When In3Ga3PAs5 (P1) is calculated with DFT-r2SCAN, the average distance between In and its 4 nearest neighbours is 2.616 Å. We ran DFT-HSE06 on InAlMgTe4 (Ama2) and found that its average distance between In and its 4 nearest neighbours is 2.819 Å. We ran DFT-r2SCAN on Ga4In3AlP6Sb2 (Pm) and found that its average distance between In and its 4 nearest neighbours is 2.545 Å and its average distance between Al and its 4 nearest neighbours is 2.409 Å. We ran HSE06+D3 on In2Se5 (Cc) and found that its average distance between In and its 4 nearest neighbours is 2.624 Å. When InGaAl6As6BiSb (Cm) is calculated with DFT-r2SCAN, the average distance between In and its 4 nearest neighbours is 2.620 Å and the average distance between Ga and its 4 nearest neighbours is 2.483 Å. When AlInN2 (Cmmm) is calculated with DFT-r2SCAN, the average distance between In and its 4 nearest neighbours is 2.153 Å. We ran DFT-r2SCAN on In3Ga3P2As4 (Pm) and found that its average distance between In and its 4 nearest neighbours is 2.590 Å and its average distance between Ga and its 4 nearest neighbours is 2.452 Å. When Al2GaIn2B3P8 (P222) is calculated with DFT-r2SCAN, the average distance between In and its 4 nearest neighbours is 2.462 Å. When InGa5P2As4 (Pm) is calculated with DFT-r2SCAN, the average distance between In and its 4 nearest neighbours is 2.554 Å and the average distance between Ga and its 4 nearest neighbours is 2.436 Å. We ran DFT-r2SCAN on Ga5InAl2As7Sb (Pm) and found that its average distance between In and its 4 nearest neighbours is 2.643 Å and its average distance between Al and its 4 nearest neighbours is 2.499 Å. When Tl5In3Zr2Te8 (P1) is calculated with DFT-r2SCAN, the average distance between In and its 4 nearest neighbours is 3.260 Å. When In2GaScN4 (Pm) is calculated with DFT-r2SCAN, the average distance between In and its 4 nearest neighbours is 2.161 Å. We ran DFT-r2SCAN on In3AlSc2Te8 (C2/m) and found that its average distance between In and its 4 nearest neighbours is 2.927 Å and its average distance between Al and its 4 nearest neighbours is 2.820 Å. When InAl2Ga6Ag3La3 (F222) is calculated with DFT-r2SCAN, the average distance between In and its 4 nearest neighbours is 2.731 Å. When Al4Ga5InP6Sb4 (C2) is calculated with DFT-HSE06, the average distance between In and its 4 nearest neighbours is 2.556 Å and the average distance between Ga and its 4 nearest neighbours is 2.491 Å. When In5AlP4Sb2 (Cm) is calculated with DFT-r2SCAN, the average distance between In and its 4 nearest neighbours is 2.636 Å.